Computed values

Ag3SbF12 [P-1]
functional: r2SCAN
computed widest band gap in the vicinity of the Fermi level: 1.853 eV
computed HOMO-LUMO energy gap ΔE_HL: 0.000 eV